Simulation summary

| Compound | Symmetry | Functional | Result |
|---|---|---|---|
| ScCo2CP | Cmcm | r2SCAN | (ρλ)_max (worst transport axis) 16.0 ×10⁻¹⁶ Ω m²; degree of spin polarization of the current 3 % |
| SrSbF | P2₁/m, no. 11 | r2SCAN+rVV10 | (ρλ)_max (worst transport axis) 701 ×10⁻¹⁶ Ω m² |
| Ti2RhPdAl2 | P-6m2 | r2SCAN | (ρλ)_max (worst transport axis) 18.0 ×10⁻¹⁶ Ω m² |
| In₇Sn₅ | Pmm2, no. 25 | r2SCAN | (ρλ)_max (worst transport axis) 11.4 ×10⁻¹⁶ Ω m² |
| ScRh₄Zn₈ | I4/mmm, no. 139 | r2SCAN | (ρλ)_max (worst transport axis) 23.8 ×10⁻¹⁶ Ω m² |
| Nb₁₂WSn₃ | Pmmm, no. 47 | r2SCAN | (ρλ)_max (worst transport axis) 18.9 ×10⁻¹⁶ Ω m² |
| TaPt₅Zn₄ | P4/mmm, no. 123 | r2SCAN | (ρλ)_max (worst transport axis) 12.6 ×10⁻¹⁶ Ω m² |
| Ni₃RhPt₂ | P4/mmm, no. 123 | r2SCAN | (ρλ)_max (worst transport axis) 9.82 ×10⁻¹⁶ Ω m²; degree of spin polarization of the current 24 % |